When zirconium substituting for uranium in U₂PtC₂ (I4/mmm, No. 139) (1/10 substitution) is calculated with DFT (PBEsol), the unit-cell edge length a is 3.463 Å, the cell length c is 12.37 Å, the average of the 5 shortest interatomic distances from the doping site is 2.362 Å and the per-atom volume change ΔV/V0 is -1.056 %.
We ran PBEsol+D3(BJ) on the (100) surface of InAl2P2Sb (Imm2) (12.3 Å film) and found that its EA is 4.21 eV.